{"compound": "SiO2(101) (α-cristobalite, single SiOH: 4.9 nm⁻²)", "system": "O atom (in CrHO3; bonded to H and Cr; accepting an H bond from O, donating an H bond to O) of the adsorbed product of the step O-CrO2Cl* + H2O → O-CrO2(OH)* + HCl (earlier: CrO2Cl2 binds at O-H and loses Cl as HCl), 0.61 nm⁻² coverage", "method": "r²SCAN ΔSCF on r²SCAN+rVV10 geometries", "remark": "not checked against measurements; the product may have lower forms; less sure, as electrons probably drifted into a level that the hole pulls down", "O 1s BE shift (reference: O attached to Cr in CrO2Cl2 vapor) [eV]": -0.91, "screening contribution to the O 1s binding energy shift with respect to O bound to Cr in gaseous CrO2Cl2 [eV]": 0.09}
{"compound": "monoclinic ZrO2", "system": "point defect Cd_Zr, charge -1, spin 1/2, about C1 symmetry, nucleus: Zr with 7 O at 2.06 to 2.29 Å, 2.15 Å from the atom with the most spin", "method": "HSE06 hybrid DFT", "remark": "this charge is never the stable one; the isotropic part is numerically unsure by about 3 MHz; the isotropic part lacks core polarization", "smallest-magnitude principal value of the ⁹¹Zr hyperfine tensor [MHz]": 9.37, "⁹¹Zr principal hyperfine coupling constant of intermediate magnitude [MHz]": 10.1, "A(⁹¹Zr) principal value (largest in magnitude) [MHz]": 11.6}
{"compound": "Mo3Si(110) surface reaction MoOCl3* → MoOCl2* + Cl* (Si-terminated slab, 17.7 at./nm² of preadsorbed Si)", "system": "1.35 nm² surface supercell", "method": "harmonic transition-state theory on RPBE//rev-vdW-DF2", "remark": "the surface itself rearranges; the layer rearranges into a higher form than its reference, and a lower one may exist; the search may have missed a lower arrangement of the layer; only an estimate, as no saddle converged", "common logarithm of the rate constant of the back reaction in s⁻¹ per site, at 300 °C and unit coverages": 3.9, "log10 of the probability of reaction per surface impingement from the gas at 300 °C": -0.1}
{"compound": "hydroxylated m-HfO2(-111) (2.3 terminal OH nm⁻², 2.3 bridging OH nm⁻²)", "system": "reaction O-H* + O-Mg(C5H5)* → (O)2Mg* + CpH (later ligand exchange; following O-H* + MgCp2 → O-Mg(C5H5)* + CpH; the grafted Mg is bonded to two O and one OH of the surface), 1.31 nm² surface cell", "method": "rev-vdW-DF2//r²SCAN+rVV10", "remark": "not checked against measurements", "reaction energy to the separated products [eV]": 2.18, "ΔE_r to the adsorbed state, before desorption [eV]": 1.03, "desorption energy of the gaseous byproduct [eV]": 1.15}
{"compound": "reaction Ir(CH2CHCHCH2)(Cp)* → Ir(CH2CHCCH2)(Cp)* + H* on Ir(111) precovered with 7.4 O per nm²", "system": "1.61 nm² surface supercell", "method": "r²SCAN+rVV10//rev-vdW-DF2", "remark": "the same calculation in rev-vdW-DF2 missed its lab check on clean surfaces' barriers", "forward activation barrier from the adsorbed reactant [eV]": 0.58, "E_TS(covered) − E_TS(clean), both relative to the gas phase [eV]": 0.14}
{"compound": "Ge(100)(2×1)-H (one H atop each dimer atom) with 4.7 Br per nm² substituted for H", "system": "surface unit cell of 1.28 nm²", "method": "HSE06//r²SCAN+rVV10", "remark": "r2SCAN+rVV10 missed its lab check on level shifts", "change in vacuum level on surface modification, aligned to the potential in the slab interior [eV]": 1.17}
{"compound": "ZB InP", "system": "Si_In–v_In complex, charge -1, spin 1/2, about C1 symmetry, nucleus: P with 3 In at 2.51 to 2.53 Å, 3.95 Å from the atom with the most spin", "method": "r²SCAN on HSE06 geometries", "Voronoi atomic spin population ρ [electrons]": 0.035}
{"compound": "amorphous ternary oxide containing gallium and zinc in a mole ratio of 1 to 5", "system": "Zn atom (bonded to 4 O; 2.90 Å from the defect) at interstitial H (charge +1; as a hydroxyl; nearest metals Zn at 2.5 Å, Zn at 2.5 Å, Ga at 2.7 Å, Zn at 2.9 Å and Zn at 3.3 Å)", "method": "r2SCAN meta-GGA", "remark": "such values missed their lab check; a learned potential made the glass", "⁶⁷Zn quadrupole coupling constant (C_Q) [MHz]": 25.1, "quadrupole asymmetry parameter η": 0.42}
{"compound": "Cl* on Si-terminated NiSi2(111) with N(CH3)2* preadsorbed at a coverage of 3.5 nm⁻²", "system": "1.15 nm² surface supercell", "method": "RPBE//rev-vdW-DF2", "remark": "the same calculation in rev-vdW-DF2 missed its lab check on clean surfaces", "ΔE_ads (negative for stable adsorption) [eV]": -2.86, "change in adsorption energy relative to the clean surface (positive = weaker binding) [eV]": 0.35}
{"compound": "In4AsP3", "space_group": "P-43m", "system": "interstitial Li, an ordered alloy, with the pure elements as reservoirs", "method": "r²SCAN+rVV10 with HSE06 band edges", "remark": "a lower state may be missing; not checked against measurements", "E_form (E_F at midgap) [eV]": -1.00, "equilibrium charge state for a mid-gap Fermi level [e]": 1}
{"compound": "aqueous [Co(C2H4NO2)3]⁻", "system": "octahedral, quartet, ligand bound by 3 amine N and 3 carboxyl O; ligand, in any protonation state: glycinate", "method": "ωB97M-V/SMD//B3LYP-D4 with no outer waters", "HOMO energy level (E_HOMO) [eV]": -8.643, "LUMO energy level (E_LUMO, potentially a diffuse state) [eV]": 0.899, "implicit-solvent free energy of solvation [kJ/mol]": -365.4, "dipole moment about the center of mass [D]": 12.89}
{"compound": "inward H diffusion at the FM Co(0001) surface", "system": "depth window 0–2.15 Å → 2.15–4.3 Å for the most weakly bound of 10.5 H nm⁻² (5/cell), between the most stable sites of each window, other adatoms on the surface, no tunneling", "method": "RPBE + harmonic transition-state theory on rescaled rev-vdW-DF2 geometries and vibrations", "remark": "not checked against measurements", "common logarithm of the first-order rate constant (s⁻¹) at 200 °C": 6.5, "common logarithm of the first-order rate constant (s⁻¹) at 300 °C": 7.7, "common logarithm of the first-order rate constant (s⁻¹) at 400 °C": 8.5}